Compound  Space group  System  Functional  Remark  Result
AuCIrY₂  P4/mmm, No. 123  Ni_Au center, 25% Ni  DFT-r2SCAN  -  cell parameter a 4.991 angstrom; c-axis lattice parameter 3.823 angstrom; avg. dopant–NN distance (22 neighbors) 3.572 angstrom; change in average atomic volume -1.007 %
CaCu2As2  P-3m1  (11-20) surface, 8.0 Å film  DFT-HSE06  -  E_vac − E_F 4.36 eV
ordered InSe₀.₇₅S₀.₂₅  P6₃mc, No. 186  Cl_S center, 1 in 6  r2SCAN+D4  -  substitution energy E_sub 0.88 eV
Ba₃Bi₂SSr  Immm, No. 71  -  PET-OMat-S (machine-learned potential)  -  shear modulus (VRH average) 14.77 GPa; Young's modulus (Voigt–Reuss–Hill average) 37.63 GPa; highest zone-center phonon frequency of the computed cell 285.9 cm-1; VRH Poisson's ratio 0.274; longitudinal sound velocity v_l (polycrystalline) 3.027 km/s; polycrystalline transverse sound velocity 1.690 km/s
ordered Hf₁.₅Ti₀.₅IrAl₈  I4mm, No. 107  -  TM  doubtful: it includes the strain energy of another functional's geometry  enthalpy of mixing ΔH_mix from the P4/mmm end members Hf₂IrAl₈ and Ti₂IrAl₈ 1.958 meV/atom
Sb2SnSe5  P1  neutral Se-on-Sb antisite (site 1 of 2), 32-atom cell  r2SCAN+D3(BJ)  -  calculated largest energy gap near the Fermi level 1.156 eV; calculated E_LUMO − E_HOMO 0.000 eV
SrSnS2  Pmn21  -  DFT-HSE06  -  calculated smallest direct gap 0.948 eV; hole effective mass (harmonic mean over directions) 0.170 m₀
Ba2PtAuAl4  Amm2  (010) surface, 10.7 Å film  HISS  -  calculated electronic band gap 0.00 eV
Br₄CaK₂  -  film with its surfaces parallel to the (100) planes, about 12 Å thick (on the ordered crystal's own axes), with Cl for the outermost Br  DFT-HSE06  -  calculated electronic band gap 5.33 eV
molybdenum diphosphide (MoP₂)  Cmc2₁, No. 36  Nb_Mo center, 1 in 12  DFT-r2SCAN  -  substitution energy E_sub -0.39 eV
Hf₃Sb  P1, No. 1  As_Sb center, 1 in 8  DFT-PBEsol  -  substitution energy E_sub -0.94 eV
GeSi4C2  Cm  As substituting for Si (site 5 of 8), 1 in 24  DFT-PBEsol  -  substitution energy E_sub 0.17 eV
GeO₅SnSr  C2/c, No. 15  Pb_Sn center, 1 in 4  DFT-r2SCAN  -  cell parameter a 6.941 angstrom; b-axis length 9.383 angstrom; c-axis lattice parameter 7.344 angstrom; avg. dopant–NN distance (6 neighbors) 2.168 angstrom; change in average atomic volume 1.342 %
Cs₂H₂Pd  Pnnm, No. 58  -  optB88-vdW  -  electron band mass 0.48 m₀
AgCu₂Pt  I4/mmm, No. 139  (100) surface, 6.0 Å film  DFT-HSE06  doubtful: it includes the strain energy of another functional's geometry  surface energy per unit area 1.36 J m-2
Cu₃Ni  P-6m2, No. 187  (11-20) surface, 5.0 Å film  PBEsol+DMFT  -  long-time d-shell moment in the paramagnet (maximum over sites) 0.575 μ_B; largest instantaneous d-shell moment m_inst 1.012 μ_B; ratio of the quasiparticle effective mass to the band mass 2.263
Mg2InRu3Co6C3  C2/m  -  DFT-r2SCAN  -  net spin moment 0.35 μB/atom
MnO₈Sb₂V  Cmmm, No. 65  -  r2SCAN+rVV10  -  net spin moment 0.50 μB/atom
Ag₃Au₃Cu  Imm2, No. 44  -  DFT-PBEsol  -  ΔH_f -0.02 eV/atom
Al₄AsIn₂PSb₄  Cm, No. 8  -  DFT-r2SCAN  doubtful: the gap is so narrow that the bands may be crossed or inverted  calculated electronic band gap 0.14 eV
Ag₂BaGeS₃Se  Cm, No. 8  -  SevenNet-l3i5 (machine-learned potential)  -  atomic volume 25.3 A^3/atom
ordered Zr₀.₇₅Ti₀.₂₅PtPd₂  I4/mmm, No. 139  -  WC  doubtful: the average over energy may be far from the value at the Fermi level itself, and can even change the other way  density of electronic states g(E) within roughly 0.4 eV on either side of the Fermi level 0.530 states/eV per atom
ordered LiAl₀.₅Ga₀.₅Se₂  P-42m, No. 111  -  PET-MAD-S 1.6 (machine-learned potential)  -  atomic volume 23.0 A^3/atom
In3GaN2As2  Amm2  neutral N-on-As antisite, 32-atom cell, from the pure elements  DFT-PBEsol  -  ΔE_f 0.22 eV